1. monoclinic HfO2(010) between W(110) electrodes with 5.6 more O per nm², model's only O atom bonded to two W and one Hf in the monoclinic HfO2(010) in a stack: PBEsol on r2SCAN geometries (remark: atoms' shifts narrowly missed their lab check; one small model of the interface; the shift's zero is unsure by a few tenths of an eV) initial-state O 1s binding-energy shift (relative to the mean line 3 to 5.5 Å from the metal in the monoclinic HfO2(010)) 0.60 eV
2. Mo_6/α-cristobalite SiO2(101) with 4.9 single Si–OH groups per nm², lowest form found, unreacted with the surface: rev-vdW-DF2 (remark: the same calculation in r2SCAN+rVV10 missed its lab check; may include a change of the surface itself; rests on an intact structure that is metastable against reacting with the surface) energy gain per atom on clustering of isolated adatoms (positive if clustering is favorable) 3.56 eV, E_detach (one atom to an isolated adatom) 4.48 eV, formation energy per atom with respect to bulk metal 2.86 eV, Eb = (E_slab + n E_atom − E_cluster/slab)/n 3.90 eV, dissociation energy into adsorbed 3-atom and 3-atom clusters 5.90 eV
3. gas-phase reaction CoCl2(OMe2) → CoCl2 + Me2O: a collision-limit estimate on ωB97M-V//PBE0-D3(BJ) (remark: not checked against measurements) log10 of the upper limit to the high-pressure-limit rate constant (s⁻¹) at 200 °C 7.9, log10 of the upper limit to the high-pressure-limit rate constant (s⁻¹) at 300 °C 9.4, log10 of the upper limit to the high-pressure-limit rate constant (s⁻¹) at 400 °C 10.5
4. bond scission of adsorbed CH3NC(CH3)O that gives CH3C(O)NCH2* and H* on nickel (111): harmonic transition-state theory on optB88-vdW//rev-vdW-DF2 (remark: the same calculation in rev-vdW-DF2 missed its lab check on barriers) lg(k_fwd/s⁻¹) at 200 °C 5.2, lg(k_fwd/s⁻¹) at 300 °C 6.4, lg(k_fwd/s⁻¹) at 400 °C 7.3, log₁₀(k_−1/s⁻¹), reverse step, per site with θ = 1 for each reacting adsorbate, T = 300 °C 6.8
5. amorphous InGaZnO4 quenched at 3 K/ps, In atom (bonded to 6 O; 3.77 Å from the defect) at interstitial H (charge +1; as a hydroxyl; nearest metals Zn at 2.4 Å, In at 2.6 Å, In at 2.7 Å, Zn at 2.9 Å and Zn at 3.0 Å): HSE06 on r2SCAN geometries (remark: such values missed their lab check, which had only other elements; a learned potential made the glass) ¹¹⁵In NQCC (C_Q) -146 MHz
6. rock salt-type AlN:Zn,Si (12.5% Zn, 12.5% Si, relative to all cations), stress-free, one quasi-random Al36Zn6Si6N48 cell: DFT-PBEsol (remark: the same calculation in r2SCAN+rVV10 missed its lab check) energy above the wurtzite phase 332.3 meV per formula unit
7. the aqueous cleavage of the Si-N bond of Si(NH2)3-NHSiF3 (a cluster model of silicon nitride) by OH⁻, 3 further explicit waters, etchant at 1 mol/L, associative path: PBE0-D3(BJ)/SMD//B3LYP-D4 (remark: this method missed its lab check; ωB97M-V's Si-N barriers are far below those from measured etch rates) largest free energy barrier at 25 °C measured from the reactants or any preceding minimum 67.5 kJ mol⁻¹, common logarithm of the transition-state theory (TST) rate per bond per second in 1 molar etchant at 25 °C 1.0
8. amorphous TiO2 with 4.1 OH/nm², MoCl5 adsorbed on a full inhibitor layer of acetic acid (bound by AcOH + OH* → C2H3O2* + H2O; 4.1 per nm²), less one molecule per cell,, 1.46 nm² cell, gas at 10 Pa: transition-state theory on r2SCAN+rVV10 (remark: not checked against measurements; one patch of a glass that a learned potential made; with estimated vibrations) log10(θ) at adsorption-desorption equilibrium for the intact molecule, 400 °C, reactions ignored -6.0
9. Ti(NH2)I on N/Ti-terminated TiN(100): r2SCAN+rVV10//rev-vdW-DF2 (remark: the same calculation in rev-vdW-DF2 missed its lab check) energy of formation from Ti(s), HI(g), NH3(g) and H2(g) -3.21 eV
10. 3C-SiC (F-43m) with Te on 0.926% of the Si sites (4.5×10²⁰ cm⁻³), periodic array of neutral dopants, at the undoped r2SCAN lattice, no spin-orbit coupling: TASK on r2SCAN geometries (remark: the same calculation in HSE06 missed its lab check) εF − εv 2.375 eV, optical effective mass of electrons m*_opt 0.337 m₀, unscreened free-carrier plasma energy 1.91 eV
11. amorphous Al2O3 with 7.2 OH/nm², iodoethane adsorbed, 1.11 nm² cell, gas at 10 Pa: transition-state theory on rev-vdW-DF2//r2SCAN+rVV10 (remark: not checked against measurements; one patch of a glass that a learned potential made; the slab has a lower form) log10(θ) at adsorption-desorption equilibrium for the intact molecule, 250 °C, reactions ignored -7.5
12. a-In-Ga-O (cation ratio In:Ga = 2:1), Ga atom (with a share of the trapped electrons; neighbours O at 1.86, 1.89 and 1.90 Å; nearest metal In at 2.64 Å; 2.92 Å from the defect) at an O vacancy holding one H (charge -1; as H on metal; the missing O was bonded to 2 In and 1 Ga; nearest metals In at 1.8 Å, In at 2.2 Å, Ga at 2.9 Å, Ga at 3.2 Å and Ga at 3.2 Å): DFT-r2SCAN (remark: not checked against measurements; a learned potential made the glass; it may ionize in a larger cell; metals trap two of the electrons, and in HSE06 such forms are almost never as stable as charge +1; without the cell's charged background, about 0.2 eV higher per unit of positive charge; with the core hole its sign may differ) initial-state ΔBE(Ga 1s) vs. the Ga mean in the defect-free film -0.12 eV, initial-state Ga 1s core-level shift (CLS) from the same atom's binding energy in the pristine structure 0.16 eV